According to r²SCAN, an O vacancy near the interface of amorphous SiO2 on amorphous InGaZnO4 (0.7 Å into the amorphous InGaZnO4 from interface 2) (remark: one site in one model; a metastable level in HSE06; the glass itself may hold the carrier; the same calculation in HSE06 missed its lab check) has a +1/0 CTL referenced to the VBM of amorphous InGaZnO₄ of 0.78 eV.

According to HISS, substitutional nitrogen (N_O) with additional hydrogen near the a-Al₂O₃/a-InGaZnO₄ heterointerface (2.7 angstroms inside the InGaZnO₄ (amorphous) from interface 2) (remark: one site in one model; a metastable level in HSE06; the glass itself may hold the carrier; includes a wider rearrangement of the stack; an unsure charge correction; its depth differs with its charge; the same calculation in HSE06 missed its lab check) has a +3/+2 CTL referenced to the VBM of amorphous InGaZnO₄ of 2.75 eV and a +2/+1 CTL referenced to the VBM of amorphous InGaZnO₄ of 3.34 eV.